Formula; Case; Method; Remark; Quadrupole coupling C_Q of ⁷¹Ga [MHz]
amorphous InGaZnO4; Ga atom (bonded to 4 O at 1.82 to 1.91 Å), defect-free, quenched sample 1; LAK on r2SCAN geometries; "such values missed their lab check; a learned potential made the glass"; 18.7
Ga2O3 with an amorphous structure; "Ga atom (bonded to 5 O; 3.69 Å from the defect) at an O vacancy (charge +2; the missing O was bonded to 3 Ga; nearest metals Ga at 2.0 Å, Ga at 2.1 Å, Ga at 2.7 Å, Ga at 3.0 Å and Ga at 3.0 Å)"; HSE06 on r2SCAN geometries; "such values missed their lab check; a learned potential made the glass"; 19.8
non-crystalline In–Ga–Zn oxide with [In]:[Ga]:[Zn] = 1:1:2; Ga atom (bonded to 4 O at 1.83 to 1.85 Å), pristine, quenched model 3; HSE06 on r2SCAN geometries; "such values missed their lab check; a learned potential made the glass"; 6.5
a-GaZnO (Ga:Zn = 1:1); Ga atom (bonded to 4 O at 1.81 to 1.96 Å), pristine, quenched model 1; LAK on r2SCAN geometries; "such values missed their lab check; a learned potential made the glass"; 24.7